According to r2SCAN+rVV10, a freestanding ZrO$_2$ membrane with (100) faces and 6 cation layers, derived from the antipolar orthorhombic Pbca polymorph (indexed on a 10.1 × 5.3 × 5.1 Å cell, with 2 H2O taken up on each face per 27 Å² cell) (remark: not checked against measurements) has a surface excess stress parallel to the cell edge of length 5.08 Å (positive values indicate tension) of -1.01 N/m, a surface stress ⊥ 5.08 Å cell edge (+ tensile, − compressive) of -1.88 N/m and an absolute in-plane shear surface stress parallel to the 5.08 Å cell edge of 0.00 N/m.